Compound	Space group	System	Functional	Remark	Result
CuNbTe₂	P2₁/m, no. 11	-	PBEsol+DMFT	-	largest lasting moment of a d shell in the paramagnet 0.110 μB; largest instantaneous moment of a d shell 1.730 μB; mass enhancement of the quasiparticles 1.092
L12 Pd₃V	-	-	PBEsol+DMFT	-	largest lasting moment of a d shell in the paramagnet 1.637 μB; largest instantaneous moment of a d shell 2.389 μB
Ti₂Hf₄Si₃Ge	Amm2, no. 38	-	PBEsol+DMFT	-	largest lasting moment of a d shell in the paramagnet 0.338 μB; largest instantaneous moment of a d shell 1.644 μB; mass enhancement of the quasiparticles 1.169
VZr₂Hf₂S₁₀	C2/m, no. 12	neutral Hf-on-Zr antisite defect, supercell of 30 atoms	PBEsol+DMFT	-	largest lasting moment of a d shell in the paramagnet 1.030 μB; largest instantaneous moment of a d shell 1.919 μB
Zn₃NbTi₂(110)	P4/mmm, no. 123	4.0 Å thin film	PBEsol+DMFT	-	largest lasting moment of a d shell in the paramagnet 0.912 μB; largest instantaneous moment of a d shell 1.908 μB; mass enhancement of the quasiparticles 1.888
HoNi2Ge2	I4/mmm	-	PBEsol+DMFT	not the ground state	largest lasting moment of a d shell in the paramagnet 0.087 μB; largest instantaneous moment of a d shell 0.990 μB; mass enhancement of the quasiparticles 1.227
Al₅FeRu₄(110)	P4/mmm, no. 123	6.3 Å thin film	PBEsol+DMFT	-	largest lasting moment of a d shell in the paramagnet 1.905 μB; largest instantaneous moment of a d shell 2.319 μB
SrTa2Nb2O6	P4/mmm	Mo substituting for Ta, 1 in 6	PBEsol+DMFT	-	largest lasting moment of a d shell in the paramagnet 0.785 μB; largest instantaneous moment of a d shell 1.780 μB
SnZnCoO₄	Imma, no. 74	neutral Co-on-Zn antisite defect, supercell of 28 atoms	PBEsol+DMFT	-	largest lasting moment of a d shell in the paramagnet 2.874 μB; largest instantaneous moment of a d shell 2.897 μB
CrHf₂N₃	Immm, no. 71	-	PBEsol+DMFT	-	largest lasting moment of a d shell in the paramagnet 2.388 μB; largest instantaneous moment of a d shell 2.808 μB
MnAgSe₂(101̄0)	P3̄m1, no. 164	6.5 Å thin film	PBEsol+DMFT	-	largest lasting moment of a d shell in the paramagnet 4.042 μB; largest instantaneous moment of a d shell 4.142 μB
Al₅RhY	P4/mmm, no. 123	Cd substituting for Al (12-fold site), with 10% cadmium	PBEsol+DMFT	-	largest lasting moment of a d shell in the paramagnet 0.015 μB; largest instantaneous moment of a d shell 1.101 μB
Ru₅CrSi₄	P4/mmm, no. 123	-	PBEsol+DMFT	not the ground state	largest lasting moment of a d shell in the paramagnet 1.968 μB; largest instantaneous moment of a d shell 2.760 μB; mass enhancement of the quasiparticles 2.745
lithium manganese silicate	Pmn2₁, no. 31	Fe substituting for Mn, 1 out of 4	PBEsol+DMFT	-	largest lasting moment of a d shell in the paramagnet 4.837 μB; largest instantaneous moment of a d shell 4.853 μB
Ni6InGaN	F-43m	-	PBEsol+DMFT	-	largest lasting moment of a d shell in the paramagnet 0.073 μB; largest instantaneous moment of a d shell 1.031 μB; mass enhancement of the quasiparticles 1.441
V₃Ba₂O₉	P2₁, no. 4	Ta substituting for vanadium (site 2 of 3), 1 out of 6	PBEsol+DMFT	-	largest lasting moment of a d shell in the paramagnet 1.003 μB; largest instantaneous moment of a d shell 1.586 μB
VBaN₃(100)	Cmcm, no. 63	8.5 Å thin film	PBEsol+DMFT	-	largest lasting moment of a d shell in the paramagnet 0.859 μB; largest instantaneous moment of a d shell 1.782 μB
Cu3P2O8	R3	-	PBEsol+DMFT	not the ground state	largest lasting moment of a d shell in the paramagnet 0.903 μB; largest instantaneous moment of a d shell 0.956 μB
MnCo2Sn	Fm-3m	-	PBEsol+DMFT	-	largest lasting moment of a d shell in the paramagnet 3.512 μB; largest instantaneous moment of a d shell 3.669 μB
beta-beryllium oxide	-	Rh substituting for Be, 1 out of 16	PBEsol+DMFT	-	largest lasting moment of a d shell in the paramagnet 2.582 μB; largest instantaneous moment of a d shell 2.650 μB
IrFe₃(0001)	R3̄m, no. 166	3.4 Å thin film	PBEsol+DMFT	-	largest lasting moment of a d shell in the paramagnet 2.759 μB; largest instantaneous moment of a d shell 2.918 μB
CuNi₈	I4/mmm, no. 139	-	PBEsol+DMFT	-	largest lasting moment of a d shell in the paramagnet 0.325 μB; largest instantaneous moment of a d shell 1.035 μB; mass enhancement of the quasiparticles 2.276
VMnRuZn	F-43m	(110) surface, 4.2 Å film	PBEsol+DMFT	-	largest lasting moment of a d shell in the paramagnet 3.455 μB; largest instantaneous moment of a d shell 3.619 μB
Ni₂MnW(100)	I4/mmm, no. 139	5.3 Å thin film	PBEsol+DMFT	-	largest lasting moment of a d shell in the paramagnet 3.684 μB; largest instantaneous moment of a d shell 3.811 μB